AgCo₄MnTe₂Se₆ (space group R3m, No. 160) | DFT (PBEsol) | formation enthalpy: -0.27 eV/atom
La9ScSn2 (space group P4/mmm), neutral H interstitial, 24-atom cell | hybrid DFT (HSE06) | electronic density of states near the Fermi level (within about 0.4 eV): 0.927 states/eV per atom
ZrIr₂Si(001) (space group Cmcm, No. 63), 6.9 Å slab | r2SCAN+SOC | E_surf: 2.93 J/m2
Sr₂CaAu₂ (space group P4/mbm, No. 127), Sc(Ca), site fraction 1/6 | DFT (PBEsol) | electronic density of states near the Fermi level (within about 0.4 eV): 0.635 states/eV per atom
FrGaP(100) (space group Immm, No. 71), 7.7 Å slab | hybrid DFT (HSE06) (remark: doubtful: it includes the strain energy of another functional's geometry) | E_surf: 0.65 J/m2
Ti₇Al (space group Fm3̄m, No. 225), Vac(Ti)⁰ (next to 12 Ti), Al-rich environment, 32 atoms per supercell | WC (remark: doubtful: it includes the strain energy of another functional's geometry) | E_f: 1.73 eV
BaSrPbV₂O₈ (space group R3m, No. 160) | LAK (remark: doubtful: it includes the strain energy of another functional's geometry) | mixing energy relative to Ba₂SrV₂O₈ and SrPb₂V₂O₈ in the R3̄m structure: -1.301 meV/atom
Ba₂HfNbO₆ (space group Fm3̄m, No. 225) | DFT (PBEsol) | length of lattice vector a: 8.215 Å | crystallographic density Dx: 7.691 g/cm3 | mean nearest-neighbor separation: 2.209 Å | mean bond length at the Ba site for 12-fold coordination: 2.905 Å
Pt₂AgZn₂, (100) slab, thickness: approx. 7 Å, indexing: ordered cell, substitution: Pd for outermost Pt | DFT (r2SCAN) | electronic density of states near the Fermi level (within about 0.2 eV): 0.315 states/eV per atom
L12 TaRh₃, Na(Ta), site fraction 1/8 | r2SCAN+rVV10 | electronic density of states near the Fermi level (within about 0.4 eV): 0.647 states/eV per atom
Li₃UO₄(100) (space group I4/mmm, No. 139), 4.4 Å slab | hybrid DFT (HSE06) (remark: doubtful: it includes the strain energy of another functional's geometry) | E_surf: 0.59 J/m2
Zr₁₀Ga₂Cd₃In (space group Fmm2, No. 42) | DFT (r2SCAN) | crystallographic density Dx: 7.258 g/cm3 | mean nearest-neighbor separation: 2.857 Å | length of lattice vector a: 5.438 Å | lattice parameter b: 15.85 Å | lattice constant c: 15.97 Å | mean bond length at the Cd site for 10-fold coordination: 3.075 Å
Ti₄InN (space group P2₁/m, No. 11), Cd(In), site fraction 1/4 | BEEF-vdW | electronic density of states near the Fermi level (within about 0.4 eV): 0.910 states/eV per atom
YZrCu₂Ga₂ (space group P6̄m2, No. 187) | DFT (PBEsol) | cell volume per atom: 17.4 Å3/atom
Sc₂RhGa₃(101̄0) (space group P6₃/mmc, No. 194), 13.6 Å slab | DFT (r2SCAN) | calculated energy gap: 0.00 eV
WMo₂S₅Te, Vac(S)⁰ (site 2 of 5) in a sheet, calculated in a cell of 27 atoms | GFN1-xTB (tight binding) | calculated widest gap in the density of states around EF: 0.969 eV | calculated electronic gap between occupied and empty levels: 0.969 eV
BaPtGaSnGe (space group Aem2, No. 39) | HSE12s | cell volume per atom: 23.4 Å3/atom
MgCd3Hg3Te7 (space group Cm), neutral Te-on-Hg antisite (site 3 of 3), 42-atom cell | hybrid DFT (HSE06) | calculated widest gap in the density of states around EF: 1.043 eV | calculated electronic gap between occupied and empty levels: 1.043 eV
V₃Mn(110) (space group Fm3̄m, No. 225), 8.2 Å slab | DFT (r2SCAN) | workfunction: 4.77 eV
RuGeSi(100) (space group P4/nmm, No. 129), 10.2 Å slab | DFT (r2SCAN) | workfunction: 4.86 eV
SrTiPt₂Al (space group I4̄m2, No. 119), Hg(Al), site fraction 1/5 | OFR2 | electronic density of states near the Fermi level (within about 0.4 eV): 0.887 states/eV per atom
Ca₅VO₆ (space group C2/m, No. 12), N(O) (site 1 of 2), site fraction 1/24 | hybrid DFT (HSE06) (remark: not the ground state) | calculated widest gap in the density of states around EF: 2.455 eV | calculated electronic gap between occupied and empty levels: 2.455 eV | net magnetic moment of the simulation cell (spin only): 11 Bohr magnetons | largest on-site spin moment: 2.459 Bohr magnetons
Ca₂PbI₆ (space group P3̄1m, No. 162), Pb(Ca)⁰, relative to the pure elements, supercell of 27 atoms | r2SCAN+rVV10 | E_f: 3.34 eV
Ti₄Ni₄Ge₃Si (space group Pm, No. 6) | DFT (r2SCAN) | electronic density of states near the Fermi level (within about 0.4 eV): 0.486 states/eV per atom